cubic TiFe4Sn(100) (F-43m, No. 216), top layer half a plane of Sn, then 2 Fe; r2SCAN meta-GGA; electron work function 4.39 eV
orthorhombic SrLa3O4Se3(013) (Amm2, No. 38), top layer 2 O, then 2 Se; r2SCAN meta-GGA; electron work function 4.51 eV
LaZn4 (Cmcm), (110) surface, ending in Zn over 2 Zn; r2SCAN meta-GGA; electron work function 3.71 eV
monoclinic La4GeAsSe2(10-1) (P2/m, No. 10), top layer La2AsSe, then La2GeSe; r2SCAN+rVV10; electron work function 2.76 eV
rhombohedral Ca2Ni7(0001) (R-3m, No. 166), top layer half a plane of Ni, then Ca; r2SCAN meta-GGA; electron work function 2.74 eV
YFeRh4Ga2 (P4/mmm), (112) surface, ending in 2 Rh over YFeGa2; r2SCAN meta-GGA; electron work function 4.06 eV
monoclinic Mg2Pd4Ga3(20-3) (C2/m, No. 12), top layer Ga, then Pd; r2SCAN meta-GGA; electron work function 4.27 eV
SrCa3Al8 (R3m), (0001) surface, ending in half a plane of Al over Sr; r2SCAN meta-GGA; electron work function 2.39 eV